Computed values

compound	symmetry	case	theory	remark	result
HZO	No. 7	La substitutional on Hf (La_Hf), polar orthorhombic phase, Hf and Zr in alternate (001) planes, charge +2, spin 3/2, about C1 symmetry, nucleus: O with 2 Zr at 2.09 to 2.34 Å, 1 Hf at 2.20 Å and 1 O at 2.25 Å, 2.78 Å from the atom with the most spin	HSE06	a lower, rearranged state exists; the defect's images may have set the spin's place	isotropic hyperfine parameter a for ¹⁷O -18.1 MHz; b(¹⁷O) in A∥ = a + 2b -27.5 MHz; quadrupolar coupling constant χ of oxygen-17 -8.60 MHz; η_EFG 0.24; site spin magnetisation (Voronoi-cell integration) 0.518 electrons; atomic s spin population ρ_s (PAW sphere) 0.010 electrons
two-atom system of uncharged K and La in free space	-	lowest state found, V(r)/(Z_1Z_2e²/4πε_0r)	scalar-relativistic r2SCAN	not checked against measurements; r2SCAN's free La atom has a configuration that isn't the lowest in CCSD(T)	screening function φ(2.8 Å) 3.71e-06; screening function φ(3 Å) -4.75e-05
gaseous In(vinyl)3	-	name: trivinylindium	binary-encounter-Bethe (BEB) theory on Hartree-Fock orbitals with an ωB97M-V threshold	not checked against measurements	maximum of the total ionization cross section σ_ion(E) for electron collisions 18.9 Å²; electron energy E_max at peak ionization cross section 72 eV
zirconium diboride	No. 191	H hopping between interstitial positions	PBEsol on rescaled r2SCAN geometries	not checked against measurements	migration energy E_m within the (001) plane excluding ZPE 0.49 eV; activation energy for migration in the (001) plane including r2SCAN zero-point energy 0.46 eV